Calculated properties

Formula; Symmetry; System; Functional; Remark; Result; experiment
InAl₂BN₄; Cm, monoclinic; -; GGA-PBE; -; "crystallographic density Dx 4.625 g/cc; average nearest-neighbor distance ⟨dNN⟩ 1.774 Å; lattice parameter a 11.15 Å; b-axis lattice constant 3.104 Å; unit-cell edge length c 5.467 Å; cell angle beta (conventional cell) 116.6 deg"; -
Pb3C2Ge; P21; -; GGA-PBE; -; density of states within about 0.4 eV of the Fermi energy 0.223 states/eV per atom; -
HfZrTi2O8; P422; -4.5% uniaxial strain along [110]; r²SCAN; -; calculated Eg^dir 3.266 eV; -
GeSi₂O₆; C222, orthorhombic; -; r2SCAN+rVV10; doubtful; hole effective mass mh* harmonically averaged over directions 2.933 mₑ; -
MgZnO₂; R3̄m, rhombohedral; (0001) biaxial strain, ε = -1.2%; optB88-vdW; -; calculated band gap Eg 2.64 eV; Mg0.5Zn0.5O (alloy): band gap 4.5 eV (film)
Sm₂Y₆Fe₅C₁₂; C2/m, monoclinic; -; GGA-PBE; -; "lattice parameter a 27.54 Å; b-axis lattice constant 3.621 Å; unit-cell edge length c 7.293 Å; cell angle beta (conventional cell) 91.60 deg"; -
Cs₂SnBrI₅; I4mm, tetragonal; (001) biaxial strain, ε = -1.2%; GGA-PBEsol; -; "lattice parameter a 8.027 Å; unit-cell edge length c 11.57 Å; crystallographic density Dx 4.894 g/cc; average nearest-neighbor distance ⟨dNN⟩ 3.071 Å; shortest center-to-vertex distance in the Br coordination polyhedron 2.650 Å; longest Br–neighbour distance in the first coordination sphere 2.650 Å"; -
ScLuAl₂S₆; P2₁/c, monoclinic; -; SCAN; -; formation energy -1.60 eV atom⁻¹; -
tetragonal TiRh; -; (001) biaxial strain, ε = +2.4%; PW91; -; "density of states within about 0.2 eV of the Fermi energy 1.334 states/eV per atom; average vF 3.400 10⁵ m/s; average in-plane normal stress (+ tensile, − compressive) 2.061 GPa"; -
CdInAlO4; R3m; +2% uniaxial strain along [0001]; revPBE+D3(BJ); -; hole effective mass mh* harmonically averaged over directions 2.759 mₑ; -
murdochite-type Ni₆MnO₈; -; -1.5% uniaxial deformation along [110]; GGA-PBE; not the ground state; net spin moment 0.90 Bohr magnetons per atom; -
ReSn₂S₆; P3̄m1, trigonal; -; GGA-PBE; -; "density of states within about 0.2 eV of the Fermi energy 0.287 states/eV per atom; near-EF spin polarization 38.61 %; largest local magnetic moment (spin contribution) 1.007 Bohr magnetons"; -